{"compound": "adsorbate-free Ru(0001)", "system": "C atom (bonded to 3 H and C) of intact adsorbed BuOH, adsorbate coverage of 0.99 per nm²", "method": "RPBE ΔSCF on r2SCAN+rVV10 geometries", "remark": "its lab check passed, but had no case like this", "EB(C 1s) (EF = 0, calibrated to one experimental line) [eV]": 284.44}
{"compound": "Si(100)-(2×1):H with H–Si–Si–H dimers", "system": "C atom (in C8H11O2Si; bonded to 2 C and Si) of the adsorbed product of the step Si-H* + SiPh(OMe)3 → Si-SiPh(OMe)2* + MeOH, adsorbate coverage of 0.85 per nm²", "method": "PBEsol ΔSCF on r2SCAN+rVV10 geometries", "remark": "its lab check passed, but had no case like this; the product may have lower forms", "BE(C 1s) relative to E_vac of the surface prior to adsorption (single-line experimental calibration) [eV]": 288.90}
{"compound": "Mo(110) surface with a 1/2 ML (2×1) oxygen overlayer in threefold sites", "system": "C atom (in CH3; bonded to 3 H, and to 2 Mo of the surface) of reacted InMe3 (split into CH3In (on Mo) and 2 × CH3 (on Mo)), adsorbate coverage of 0.89 per nm²", "method": "RPBE ΔSCF on r2SCAN+rVV10 geometries", "remark": "its lab check passed, but had no case like this; other products may be lower", "EB(C 1s) (EF = 0, calibrated to one experimental line) [eV]": 283.54}
{"compound": "OH-terminated α-cristobalite SiO2(101) bearing 4.9 single Si–OH groups per square nanometer", "system": "C atom (in C4H10AlO4; bonded to 3 H and C; one of 2 alike) of the adsorbed product of the step O-AlMe(OiPr)* + O3 → O-AlMe(OCMe2-OOOH)* (earlier: AlMe2(OiPr) monomer binds at O-H and loses Me as CH4), adsorbate coverage of 0.61 per nm²", "method": "r2SCAN ΔSCF on r2SCAN+rVV10 geometries", "remark": "its lab check passed, but had no case like this; the product may have lower forms", "BE(C 1s) relative to E_vac of the surface prior to adsorption (single-line experimental calibration) [eV]": 290.33}